Relaxed structures from a DFT study of these cases:
- interstitial Br in AuAl2 (Fm-3m)
- a neutral Al vacancy in AuAl2 (Fm-3m)
- Br trapped at a vacancy of Al in AuAl2 (Fm-3m)
- a neutral Au vacancy in AuAl2 (Fm-3m)
- Br trapped at a vacancy of Au in AuAl2 (Fm-3m)
- Br migration by the interstitial mechanism in AuAl2 (Fm-3m)

They can include metastable forms, forms that only their symmetry keeps from distorting, and reference structures, such as a clean host or a free molecule. Many lattices were held, and may come from another functional. Learned potentials proposed many of the starting structures, and made any amorphous part.

A supercell (64 Al, 32 Au and 1 Br atoms), relaxed in r2SCAN:
97
Lattice="0 -12.0103 0 -12.0103 0 0 0 0 -12.0103" pbc="T T T"
Al -9.078 -12.008 -12.002
Al -7.327 -10.495 -10.498
Al -4.486 -10.516 -10.515
Al -1.583 -10.505 -10.502
Al -7.487 -7.495 -10.518
Al -4.506 -7.491 -10.514
Al -1.564 -7.454 -10.531
Al -10.529 -7.382 -10.505
Al -10.51 -4.489 -10.517
Al -7.498 -4.529 -10.51
Al -4.501 -4.497 -10.519
Al -1.515 -4.51 -10.506
Al -7.394 -1.605 -10.507
Al -4.47 -1.524 -10.505
Al -1.485 -1.492 -10.508
Al -10.56 -1.633 -10.448
Br -10.46 -10.112 -10.133
Au -5.989 -8.989 -8.989
Au -9.008 -6.015 -9.008
Au -3.035 -5.981 -9.006
Au -5.986 -3.028 -8.989
Au -0.032 -3.037 -8.976
Au -8.88 -0.147 -8.973
Au -3.008 -0.015 -9.001
Au -0.246 -8.822 -8.819
Al -7.49 -10.517 -7.498
Al -4.507 -10.513 -7.491
Al -1.564 -10.533 -7.454
Al -7.506 -7.5 -7.499
Al -4.519 -7.497 -7.497
Al -10.509 -4.512 -7.49
Al -7.514 -4.522 -7.507
Al -4.511 -4.51 -7.487
Al -1.525 -4.5 -7.49
Al -10.517 -1.518 -7.5
Al -4.497 -1.504 -7.498
Al -1.52 -1.517 -7.494
Al -10.531 -10.505 -7.382
Al -10.524 -7.451 -7.45
Al -1.619 -7.393 -7.392
Al -7.448 -1.559 -7.442
Au -9.008 -9.008 -6.014
Au -3.034 -9.007 -5.981
Au -6.015 -6.008 -6.006
Au -0.01 -5.974 -5.974
Au -9.008 -3.007 -6.01
Au -3.015 -3.004 -6.002
Au -6 -0.003 -5.999
Au -0.012 -0.017 -6.002
Al -10.51 -10.518 -4.49
Al -7.499 -10.51 -4.528
Al -4.502 -10.52 -4.498
Al -1.515 -10.507 -4.51
Al -10.509 -7.489 -4.512
Al -7.515 -7.508 -4.521
Al -4.511 -7.488 -4.508
Al -1.524 -7.491 -4.499
Al -10.501 -4.503 -4.504
Al -7.506 -4.512 -4.514
Al -4.5 -4.522 -4.521
Al -1.534 -4.507 -4.506
Al -10.508 -1.519 -4.53
Al -7.492 -1.52 -4.513
Al -4.492 -1.5 -4.506
Al -1.514 -1.508 -4.515
Au -5.987 -8.991 -3.026
Au -0.031 -8.977 -3.036
Au -9.008 -6.007 -3.01
Au -3.014 -6.003 -3.003
Au -5.971 -3.037 -3.037
Au -0.028 -3.033 -3.033
Au -8.991 -0.028 -3.006
Au -2.982 0.001 -3
Al -7.395 -10.509 -1.601
Al -10.557 -10.448 -1.634
Al -7.445 -7.437 -1.562
Al -10.554 -1.613 -1.613
Al -7.418 -1.582 -1.582
Al -4.47 -10.506 -1.522
Al -1.484 -10.508 -1.491
Al -10.517 -7.496 -1.521
Al -4.497 -7.5 -1.502
Al -1.52 -7.495 -1.516
Al -10.509 -4.53 -1.518
Al -7.492 -4.511 -1.52
Al -4.491 -4.505 -1.501
Al -1.513 -4.516 -1.508
Al -4.47 -1.53 -1.53
Al -1.523 -1.528 -1.528
Au -8.875 -8.965 -0.152
Au -11.988 -0.07 -0.07
Au -3.006 -9.002 -0.013
Au -5.997 -5.997 -0.004
Au -0.012 -6.003 -0.016
Au -8.991 -3.006 -0.027
Au -2.981 -3 0.001
Au -5.956 -0.038 -0.037

A supercell (64 Al, 32 Au and 1 Br atoms), relaxed in r2SCAN:
97
Lattice="0 -12.0103 0 -12.0103 0 0 0 0 -12.0103" pbc="T T T"
Al -9.138 -11.967 -11.954
Au -3.014 -8.986 -12.005
Au -6 -5.97 -11.994
Au -2.98 -2.983 -11.989
Al -7.312 -10.496 -10.496
Al -4.474 -10.5 -10.497
Al -1.558 -10.493 -10.488
Al -7.488 -7.471 -10.508
Al -4.514 -7.475 -10.495
Al -10.542 -7.351 -10.491
Al -1.571 -7.442 -10.519
Al -10.523 -4.465 -10.498
Al -7.51 -4.506 -10.489
Al -4.504 -4.478 -10.498
Al -1.519 -4.495 -10.484
Al -7.398 -1.58 -10.508
Al -4.471 -1.509 -10.484
Al -1.486 -1.467 -10.49
Al -10.577 -1.603 -10.411
Br -10.272 -9.963 -9.985
Au -6.002 -8.979 -8.977
Au -9.02 -6 -8.992
Au -3.039 -5.97 -8.986
Au -5.996 -3.007 -8.974
Au -0.041 -3.022 -8.952
Au -3.016 0.001 -8.983
Au -8.876 -0.156 -8.948
Au -0.265 -8.825 -8.817
Al -7.49 -10.511 -7.471
Al -4.514 -10.498 -7.473
Al -7.522 -7.491 -7.487
Al -4.53 -7.487 -7.484
Al -10.514 -4.494 -7.468
Al -7.526 -4.507 -7.492
Al -4.522 -4.496 -7.472
Al -1.535 -4.485 -7.468
Al -10.524 -1.505 -7.473
Al -4.506 -1.486 -7.479
Al -1.532 -1.503 -7.476
Al -1.571 -10.525 -7.438
Al -10.545 -7.433 -7.428
Al -1.619 -7.378 -7.376
Al -7.445 -1.548 -7.409
Al -10.545 -10.495 -7.348
Au -6.001 -11.997 -5.968
Au -9.021 -8.995 -5.995
Au -3.038 -8.99 -5.968
Au -6.027 -5.995 -5.992
Au -9.012 -2.991 -5.986
Au -3.029 -2.99 -5.983
Au -0.024 -0.007 -5.978
Au -0.018 -5.953 -5.95
Al -10.524 -10.502 -4.463
Al -7.508 -10.491 -4.505
Al -4.503 -10.501 -4.476
Al -1.519 -10.487 -4.491
Al -10.515 -7.47 -4.489
Al -7.526 -7.494 -4.504
Al -4.52 -7.474 -4.495
Al -1.534 -7.472 -4.481
Al -10.508 -4.485 -4.483
Al -7.511 -4.495 -4.494
Al -4.515 -4.506 -4.502
Al -1.547 -4.489 -4.486
Al -10.515 -1.503 -4.506
Al -7.501 -1.5 -4.485
Al -4.497 -1.483 -4.48
Al -1.525 -1.498 -4.493
Au -2.98 -11.992 -2.978
Au -5.994 -8.975 -3.006
Au -0.041 -8.957 -3.018
Au -9.012 -5.986 -2.989
Au -3.027 -5.986 -2.986
Au -5.982 -3.014 -3.011
Au -0.038 -3.019 -3.015
Au -9.007 -0.008 -2.983
Al -7.395 -10.51 -1.582
Al -10.572 -10.419 -1.602
Al -10.572 -1.594 -1.593
Al -7.436 -1.551 -1.55
Al -4.47 -10.485 -1.507
Al -1.485 -10.494 -1.463
Al -10.524 -7.475 -1.505
Al -4.505 -7.481 -1.482
Al -1.531 -7.479 -1.499
Al -7.442 -7.41 -1.548
Al -10.515 -4.509 -1.498
Al -7.502 -4.486 -1.496
Al -4.496 -4.484 -1.48
Al -1.524 -4.497 -1.493
Al -4.463 -1.519 -1.515
Al -1.51 -1.496 -1.491
Au -8.871 -8.948 -0.16
Au -0.022 -5.983 -0.002
Au -9.008 -2.981 -0.004
Au -11.968 -0.026 -0.021
Au -5.935 -0.027 -0.025

A supercell (64 Al, 32 Au and 1 Br atoms), relaxed in r2SCAN:
97
Lattice="0 -12.0103 0 -12.0103 0 0 0 0 -12.0103" pbc="T T T"
Au -6.005 -6.018 -12
Au -0.035 -0.008 -11.994
Al -9.991 -11.058 -11.056
Al -7.349 -1.628 -10.671
Al -7.31 -10.541 -10.601
Al -10.549 -7.424 -10.567
Al -1.58 -7.417 -10.626
Al -4.462 -10.514 -10.542
Al -1.519 -10.47 -10.513
Al -7.517 -7.516 -10.516
Al -4.516 -7.513 -10.503
Al -10.514 -4.51 -10.531
Al -7.508 -4.537 -10.507
Al -4.503 -4.51 -10.518
Al -1.505 -4.504 -10.508
Al -10.532 -1.642 -10.521
Al -4.469 -1.521 -10.524
Al -1.511 -1.51 -10.504
Au -8.743 -0.317 -9.091
Au -6.007 -9.024 -9.006
Au -9.02 -6.005 -9.014
Au -3.016 -5.993 -9.007
Au -5.989 -3.021 -9.011
Au -0.013 -3.019 -9
Au -3.021 -0.016 -9.024
Br -9.911 -9.942 -8.918
Au -0.306 -8.743 -8.944
Al -4.508 -10.516 -7.488
Al -1.654 -10.536 -7.51
Al -7.513 -7.515 -7.495
Al -4.536 -7.508 -7.511
Al -10.515 -4.455 -7.477
Al -7.508 -4.516 -7.513
Al -4.505 -4.504 -7.499
Al -1.52 -4.466 -7.497
Al -10.47 -1.523 -7.507
Al -4.504 -1.507 -7.512
Al -1.504 -1.507 -7.515
Al -7.403 -10.545 -7.449
Al -10.535 -7.285 -7.422
Al -7.416 -1.583 -7.396
Al -1.624 -7.352 -7.345
Al -11.168 -9.877 -6.852
Au -3.037 -8.997 -5.976
Au -6.013 -6.003 -6.016
Au -8.994 -3.019 -5.974
Au -3.015 -2.983 -6.007
Au -5.965 -0.019 -5.951
Au -0.003 -0.029 -6.024
Au -8.992 -8.952 -5.907
Au -0.033 -5.907 -5.928
Al -7.496 -10.508 -4.495
Al -4.498 -10.505 -4.479
Al -1.516 -10.506 -4.501
Al -7.477 -7.471 -4.473
Al -4.518 -7.485 -4.501
Al -1.524 -7.483 -4.475
Al -10.539 -7.441 -4.456
Al -10.506 -4.465 -4.464
Al -7.489 -4.511 -4.495
Al -4.509 -4.504 -4.52
Al -1.534 -4.447 -4.467
Al -10.504 -1.502 -4.515
Al -7.486 -1.521 -4.479
Al -4.482 -1.518 -4.473
Al -1.496 -1.496 -4.514
Al -10.472 -10.554 -4.398
Au -5.994 -9 -3.009
Au -0.021 -8.992 -3.011
Au -9 -5.991 -2.993
Au -3.023 -5.987 -3.005
Au -5.986 -3.025 -3
Au 0 -2.967 -2.995
Au -8.987 -0.026 -2.99
Au -2.973 -0.001 -3.01
Al -10.546 -10.483 -1.593
Al -7.451 -10.53 -1.539
Al -4.47 -10.506 -1.541
Al -1.504 -10.505 -1.492
Al -10.506 -7.498 -1.507
Al -7.484 -7.489 -1.519
Al -4.512 -7.49 -1.51
Al -1.518 -7.487 -1.528
Al -10.507 -4.494 -1.526
Al -7.484 -4.52 -1.502
Al -4.505 -4.513 -1.486
Al -1.515 -4.483 -1.533
Al -10.505 -1.512 -1.499
Al -7.482 -1.525 -1.529
Al -4.452 -1.534 -1.536
Al -1.501 -1.499 -1.494
Au -8.969 -8.999 -0.071
Au -0.015 -5.965 -0.055
Au -5.915 -0.03 -0.077
Au -3.019 -8.996 -0.033
Au -8.996 -3.037 -0.031
Au -2.987 -3.018 -0.002

A supercell (64 Al, 32 Au and 1 Br atoms), relaxed in r2SCAN:
97
Lattice="0 -12.0103 0 -12.0103 0 0 0 0 -12.0103" pbc="T T T"
Au -0.001 -11.996 -11.997
Au -0.001 -6.021 -11.996
Al -10.29 -10.729 -10.728
Al -1.759 -10.733 -10.734
Al -10.289 -7.288 -10.729
Al -1.76 -7.283 -10.735
Al -7.472 -4.482 -10.557
Al -7.472 -1.525 -10.557
Al -7.421 -10.548 -10.548
Al -4.542 -10.521 -10.521
Al -7.421 -7.469 -10.548
Al -4.542 -7.496 -10.521
Al -10.494 -4.468 -10.519
Al -4.515 -4.474 -10.521
Al -1.494 -4.466 -10.5
Al -10.494 -1.539 -10.519
Al -4.515 -1.533 -10.521
Al -1.494 -1.54 -10.5
Au -9.554 -9.009 -9.009
Au -5.988 -9.009 -9.009
Br -0.741 -9.006 -9.013
Au -3.048 -5.96 -9.009
Au -8.933 -5.919 -9.009
Au -11.991 -3.003 -9.009
Au -6.026 -3.003 -9.009
Au -8.933 -0.087 -9.009
Au -3.048 -0.047 -9.009
Al -7.422 -10.548 -7.469
Al -4.542 -10.521 -7.496
Al -7.421 -7.469 -7.469
Al -4.542 -7.496 -7.497
Al -10.494 -4.468 -7.499
Al -7.471 -4.481 -7.461
Al -4.515 -4.474 -7.497
Al -1.494 -4.467 -7.518
Al -10.494 -1.538 -7.499
Al -7.472 -1.525 -7.461
Al -4.515 -1.533 -7.497
Al -1.494 -1.54 -7.518
Al -10.292 -10.725 -7.291
Al -1.758 -10.732 -7.285
Al -10.29 -7.289 -7.289
Al -1.758 -7.284 -7.284
Au -0.001 -11.995 -6.022
Au -3.048 -9.009 -5.961
Au -5.971 -5.977 -5.977
Au -0.001 -6.021 -6.021
Au -9.004 -3.003 -5.992
Au -2.981 -3.003 -6.001
Au -5.971 -0.03 -5.977
Au -8.933 -9.009 -5.919
Al -7.471 -10.557 -4.482
Al -10.494 -10.518 -4.469
Al -4.515 -10.521 -4.475
Al -1.494 -10.499 -4.467
Al -10.494 -7.498 -4.468
Al -7.471 -7.46 -4.482
Al -4.514 -7.497 -4.475
Al -1.494 -7.518 -4.467
Al -10.507 -4.505 -4.506
Al -7.5 -4.493 -4.494
Al -4.479 -4.491 -4.492
Al -1.479 -4.501 -4.502
Al -10.508 -1.501 -4.506
Al -7.5 -1.513 -4.494
Al -4.479 -1.515 -4.492
Al -1.479 -1.505 -4.502
Au -11.991 -9.009 -3.004
Au -6.026 -9.009 -3.004
Au -9.004 -5.991 -3.003
Au -2.981 -6 -3.004
Au -11.996 -3.003 -3.004
Au -5.991 -3.003 -3.004
Au -9.004 -0.015 -3.004
Au -2.981 -0.006 -3.004
Al -7.472 -10.556 -1.525
Al -10.494 -10.518 -1.539
Al -4.515 -10.521 -1.534
Al -1.494 -10.499 -1.541
Al -10.494 -7.499 -1.539
Al -7.472 -7.461 -1.525
Al -4.515 -7.496 -1.533
Al -1.494 -7.518 -1.541
Al -10.508 -4.505 -1.502
Al -7.5 -4.493 -1.514
Al -4.479 -4.492 -1.516
Al -1.479 -4.501 -1.506
Al -10.508 -1.502 -1.502
Al -7.5 -1.513 -1.514
Al -4.479 -1.515 -1.516
Al -1.479 -1.506 -1.506
Au -8.933 -9.009 -0.087
Au -3.049 -9.009 -0.048
Au -5.971 -5.977 -0.03
Au -9.004 -3.003 -0.016
Au -2.981 -3.003 -0.007
Au -5.971 -0.03 -0.03

A supercell (63 Al, 32 Au and 1 Br atoms), relaxed in r2SCAN:
96
Lattice="0 -12.0103 0 -12.0103 0 0 0 0 -12.0103" pbc="T T T"
Au -6.018 -11.993 -11.992
Au -3.019 -8.994 -11.992
Au -11.993 -6.019 -11.993
Au -8.993 -3.019 -11.992
Au -11.912 -11.912 -11.912
Au -3.105 -3.104 -11.905
Al -10.457 -10.458 -10.457
Al -7.504 -10.501 -10.5
Al -4.522 -10.489 -10.489
Al -1.523 -10.492 -10.491
Al -10.5 -7.505 -10.5
Al -7.506 -7.507 -10.506
Al -4.511 -7.508 -10.5
Al -1.501 -7.506 -10.495
Al -4.558 -4.559 -10.453
Al -10.489 -4.523 -10.49
Al -7.507 -4.512 -10.5
Al -1.477 -4.524 -10.489
Al -10.49 -1.524 -10.491
Al -7.506 -1.501 -10.495
Al -4.522 -1.477 -10.489
Al -1.501 -1.502 -10.382
Au -3.019 -11.993 -8.994
Au -6.012 -9 -9
Au -0.001 -9.009 -9.008
Au -9 -6.013 -9
Au -3 -6.006 -9.005
Au -11.992 -3.02 -8.995
Au -6.005 -3 -9.006
Au -9.007 -0.001 -9.007
Al -10.5 -10.501 -7.504
Al -7.506 -10.507 -7.506
Al -4.511 -10.501 -7.508
Al -1.5 -10.496 -7.506
Al -10.506 -7.508 -7.507
Al -7.505 -7.506 -7.505
Al -4.505 -7.506 -7.505
Al -1.501 -7.508 -7.508
Al -10.5 -4.512 -7.509
Al -7.504 -4.507 -7.507
Al -4.51 -4.511 -7.503
Al -1.5 -4.516 -7.506
Al -10.495 -1.502 -7.507
Al -7.506 -1.5 -7.507
Al -4.515 -1.501 -7.505
Al -1.5 -1.502 -7.508
Au -11.993 -11.994 -6.018
Au -9 -9.001 -6.012
Au -3 -9.007 -6.005
Au -6.01 -6.011 -6.011
Au -0.002 -6.008 -6.008
Au -9.004 -3.001 -6.007
Au -3.018 -3.018 -6.017
Au -6.006 -0.001 -6.006
Al -4.558 -10.454 -4.558
Al -10.449 -4.564 -4.563
Al -1.498 -1.503 -4.632
Al -10.489 -10.491 -4.523
Al -7.507 -10.5 -4.511
Al -1.477 -10.49 -4.523
Al -10.5 -7.509 -4.512
Al -7.504 -7.507 -4.507
Al -4.51 -7.504 -4.511
Al -1.5 -7.507 -4.516
Al -7.503 -4.511 -4.511
Al -4.521 -4.522 -4.522
Al -1.522 -4.525 -4.524
Al -10.486 -1.478 -4.524
Al -7.505 -1.501 -4.516
Al -4.521 -1.523 -4.522
Au -3.106 -11.905 -3.103
Au -11.899 -3.111 -3.11
Au -8.993 -11.993 -3.019
Au -11.992 -8.995 -3.02
Au -6.005 -9.007 -2.999
Au -9.004 -6.008 -3.001
Au -3.018 -6.018 -3.018
Au -6.016 -3.019 -3.019
Al -10.49 -10.492 -1.524
Al -7.506 -10.496 -1.5
Al -4.523 -10.489 -1.476
Al -1.502 -10.382 -1.501
Al -10.495 -7.507 -1.501
Al -7.506 -7.508 -1.499
Al -4.515 -7.506 -1.5
Al -1.5 -7.508 -1.501
Al -1.499 -4.632 -1.501
Al -10.486 -4.526 -1.477
Al -7.505 -4.516 -1.501
Al -4.522 -4.523 -1.523
Al -10.38 -1.503 -1.503
Al -7.505 -1.502 -1.501
Al -4.63 -1.5 -1.5
Br -1.502 -1.512 -1.511
Au -9.007 -9.008 -0.001
Au -6.006 -6.006 -0.001

A supercell (64 Al, 31 Au and 1 Br atoms), relaxed in r2SCAN:
96
Lattice="0 -12.0103 0 -12.0103 0 0 0 0 -12.0103" pbc="T T T"
Al -7.466 -10.505 -10.505
Al -4.546 -10.505 -10.505
Al -10.506 -7.465 -10.505
Al -7.501 -7.5 -10.508
Al -4.512 -7.5 -10.508
Al -1.507 -7.466 -10.505
Al -10.506 -4.546 -10.505
Al -7.501 -4.511 -10.508
Al -4.511 -4.511 -10.508
Al -1.507 -4.547 -10.505
Al -7.466 -1.506 -10.505
Al -4.547 -1.506 -10.505
Al -10.312 -10.311 -10.312
Al -1.699 -10.313 -10.315
Al -10.313 -1.7 -10.312
Al -1.704 -1.704 -10.308
Au -6.007 -9.002 -9.002
Au -0.002 -9.01 -9.01
Au -9.002 -6.006 -9.002
Au -3.011 -6.006 -9.001
Au -6.006 -3.01 -9.001
Au -0.001 -3.002 -9.009
Au -9.01 -0.001 -9.01
Au -3.002 0 -9.01
Al -10.506 -10.505 -7.466
Al -7.502 -10.508 -7.501
Al -4.512 -10.508 -7.501
Al -1.507 -10.505 -7.466
Al -10.509 -7.501 -7.501
Al -7.505 -7.504 -7.505
Al -4.508 -7.504 -7.505
Al -1.504 -7.5 -7.501
Al -10.508 -4.511 -7.501
Al -7.505 -4.507 -7.505
Al -4.508 -4.507 -7.504
Al -1.505 -4.511 -7.501
Al -10.506 -1.506 -7.466
Al -7.502 -1.503 -7.501
Al -4.511 -1.503 -7.501
Al -1.507 -1.506 -7.465
Au -9.002 -9.001 -6.006
Au -3.011 -9.001 -6.006
Au -6.006 -6.005 -6.006
Au -0.001 -6.005 -6.005
Au -9.002 -3.01 -6.006
Au -3.011 -3.01 -6.006
Au -6.007 0 -6.006
Au -0.001 0 -6.006
Al -10.506 -10.505 -4.545
Al -7.502 -10.508 -4.511
Al -4.512 -10.508 -4.511
Al -1.507 -10.505 -4.547
Al -10.508 -7.5 -4.511
Al -7.505 -7.504 -4.508
Al -4.508 -7.504 -4.508
Al -1.505 -7.5 -4.511
Al -10.508 -4.51 -4.511
Al -7.505 -4.507 -4.507
Al -4.508 -4.507 -4.508
Al -1.505 -4.51 -4.511
Al -10.506 -1.506 -4.546
Al -7.502 -1.503 -4.511
Al -4.512 -1.504 -4.511
Al -1.507 -1.506 -4.545
Au -6.007 -9.001 -3.01
Au -0.001 -9.009 -3.003
Au -9.002 -6.006 -3.01
Au -3.011 -6.005 -3.01
Au -6.007 -3.01 -3.01
Au -0.001 -3.002 -3.002
Au -9.011 0.001 -3.002
Au -3.004 -0.001 -3.003
Al -10.315 -10.312 -1.698
Al -1.709 -10.303 -1.708
Al -10.308 -1.703 -1.702
Al -1.699 -1.698 -1.698
Al -7.467 -10.505 -1.506
Al -4.548 -10.505 -1.507
Al -10.506 -7.466 -1.506
Al -7.501 -7.5 -1.504
Al -4.512 -7.5 -1.504
Al -1.507 -7.464 -1.507
Al -10.506 -4.546 -1.506
Al -7.502 -4.511 -1.504
Al -4.512 -4.511 -1.504
Al -1.507 -4.545 -1.507
Al -7.466 -1.506 -1.506
Al -4.546 -1.506 -1.506
Au -9.01 -9.009 -0.001
Au -3.004 -9.008 0
Au -6.006 -6.005 -0.001
Au -0.001 -6.005 0
Au -9.009 -3.002 0
Au -3.003 -3.002 -0.001
Au -6.006 0 0
Br -0.005 -0.003 -0.008
